Simulation summary

We ran LDA on a S_Br center (next to 3 Mn) in manganese iron bromide (MnFeBr4) in R-3m, rhombohedral (1/16 substitution) and found that its density of states within about 0.4 eV of the Fermi level is 0.697 states/eV per atom, its spin polarisation near the Fermi level is -53.97 %, its net spin moment of the cell is 35.19 μB and its largest spin moment on one atom is 4.450 μB.
We ran HSE on a Ga_As center in platinum nickel arsenide (Pt5NiAs) in Pmmm, orthorhombic (1/4 substitution) and found that its density of states within about 0.4 eV of the Fermi level is 0.396 states/eV per atom, its net spin moment of the cell is 0.000 μB and its largest spin moment on one atom is 1.600 μB.
When a Ga_Al center in B20 PdAl (1/16 substitution) is calculated with r2SCAN+SOC, the density of states within about 0.4 eV of the Fermi level is 0.261 states/eV per atom.
We ran r²SCAN on calcium rhodium indium antimonide (Ca2Rh4InSb3) in C222, orthorhombic and found that its density of states within about 0.4 eV of the Fermi level is 0.555 states/eV per atom.
When a Si_P center (next to 5 Nb and 1 Ta) in Ta2Nb4As3P3 in Cm, monoclinic (1/9 substitution) is calculated with HSE, the density of states within about 0.4 eV of the Fermi level is 0.173 states/eV per atom.
We ran vdW-DF3-opt1 on Si4CGe3 in Cm, monoclinic and found that its density of states within about 0.4 eV of the Fermi level is 0.103 states/eV per atom.
We ran HISS on a Lu_Ti center (3-fold site) in ε-TiO (1/18 substitution) and found that its density of states within about 0.4 eV of the Fermi level is 0.090 states/eV per atom.
When zirconium nickel silicide (ZrNi2Si2) in I4/mmm, tetragonal is calculated with AM05, the density of states within about 0.4 eV of the Fermi level is 0.598 states/eV per atom.
When a Pt_Ir center (site 1 of 2) in scandium iridium rhodium boride (Sc2Ir3Rh3B4) in P2/m, monoclinic (1/6 substitution) is calculated with r2SCAN+rVV10, the density of states within about 0.4 eV of the Fermi level is 0.357 states/eV per atom.
We ran rev-vdW-DF2 on B1 TiC and found that its density of states within about 0.4 eV of the Fermi level is 0.159 states/eV per atom.
When KZrTe2 in R3m is calculated with OFR2, the density of states within about 0.4 eV of the Fermi level is 0.565 states/eV per atom.
When an In_Ga center in ordered Fe2Ga0.5Al2.5 in P4/mmm, tetragonal (1/4 substitution) is calculated with r²SCAN (remark: doubtful), the density of states within about 0.4 eV of the Fermi level is 0.506 states/eV per atom, the spin polarisation near the Fermi level is -30.77 %, the net spin moment of the cell is 15.56 μB and the largest spin moment on one atom is 2.548 μB.
We ran HSE on a N_i^× center in Pd-Au-Cu-In compound PdAu3Cu2In3 in P-62m, hexagonal (simulation box of 27 atoms) and found that its density of states within about 0.4 eV of the Fermi level is 0.258 states/eV per atom.
When the V-Ni compound V7Ni in Im-3m, cubic is calculated with vdW-DF, the density of states within about 0.4 eV of the Fermi level is 1.373 states/eV per atom.
When a Ni_Pt center (11-fold site) in platinum germanide (Pt2Ge) in P31m, trigonal (1/18 substitution) is calculated with GGA-PBEsol, the density of states within about 0.4 eV of the Fermi level is 0.250 states/eV per atom.
When a neutral Se interstitial in Co5Se8 in I-4m2 (26-atom cell) is calculated with GGA-PBEsol (remark: doubtful: the cell isn't fully relaxed), the density of states within about 0.4 eV of the Fermi level is 0.590 states/eV per atom.